{"formula": "clean W(110) surface", "case": "SiH3(NSi2H6) adsorbed on a full inhibitor layer of butanethiol (bound by BuSH → C4H9S* + ½ H2; 6.1 per nm²), less one molecule per cell,, 1.48 nm² periodic slab model", "xc": "optB88-vdW//r2SCAN+rVV10", "remark": "not checked against measurements; the reference layer relaxed to a lower form", "E_ads of the molecule (negative = bound) [eV]": -0.58}
{"formula": "amorphous HfO2 with 6.7 OH per nm²", "case": "Hf(NO3)4 adsorbed on a full inhibitor layer of acetic acid (bound by AcOH + OH* → C2H3O2* + H2O; 6.7 per nm²), 1.19 nm² cell", "xc": "HSE06-D3(BJ)//r2SCAN+rVV10", "remark": "not checked against measurements; one patch of a glass that a learned potential made", "E_ads of the molecule (negative = bound) [eV]": -1.66}
{"formula": "clean Cu(111) surface", "case": "bis(cyclopentadienyl)nickel adsorbed, 0.88 nm² periodic slab model", "xc": "optB88-vdW//r2SCAN+rVV10", "remark": "not checked against measurements", "E_ads of the molecule (negative = bound) [eV]": -0.89}
{"formula": "clean Ru(0001) surface", "case": "tricarbonyl(trimethylenemethane)ruthenium adsorbed on a full inhibitor layer of butanoic acid (bound by nPrCOOH → C4H7O2* + ½ H2; 6.3 per nm²), less one molecule per cell,, 1.57 nm² periodic slab model", "xc": "rev-vdW-DF2//r2SCAN+rVV10", "remark": "not checked against measurements", "E_ads of the molecule (negative = bound) [eV]": -0.29}
{"formula": "amorphous SiO2 surface bearing 4.1 OH groups per nm²", "case": "HfCl4 adsorbed on a full inhibitor layer of octylphosphonic acid (bound by OctPO3H2 + OH* → PC8H18O3* + H2O; 4.1 per nm²), 1.45 nm² periodic slab model", "xc": "HSE06-D3(BJ)//r2SCAN+rVV10", "remark": "not checked against measurements; one patch of a glass that a learned potential made; the slab has a lower form", "E_ads of the molecule (negative = bound) [eV]": -0.58}
{"formula": "bare TiN(100)", "case": "bis(ethylcyclopentadienyl)ruthenium adsorbed on a full inhibitor layer of imidazole (bound by imidazole → C3H3N2* + ½ H2; 3.9 per nm²), less one molecule per cell,, 1.78 nm² cell", "xc": "rev-vdW-DF2//r2SCAN+rVV10", "remark": "not checked against measurements; the inhibitors move aside, over an unknown barrier", "E_ads of the molecule (negative = bound) [eV]": -1.19}